| Formula | Symmetry | Functional | Shear modulus [GPa] | Young's modulus [GPa] |
|---|---|---|---|---|
| K2Cu4S3 | C2/m | r2SCAN | 21 | 55 |
| CdGaSbS | R3m | r2SCAN+rVV10 | 26 | 68 |
| Zr₆Ni₁₆Ge₇ | Fm3̄m | r2SCAN | 91 | 236 |
| AgB₂₆N₂₇ | Cm | r2SCAN+rVV10 | 85 | 210 |